Computed values

| Formula | Symmetry | System | Functional | Shortest P–N bond length at the defect [Å] | Mean C–N distance (defect C to 3 N neighbours) [Å] |
|---|---|---|---|---|---|
| β-trisilicon tetranitride | No. 176 | P substituting for Si paired with C substituting for Si (PSi–CSi), charge state 0, C1 symmetry | RPBE at r²SCAN's lattice | 1.551 | 1.451 |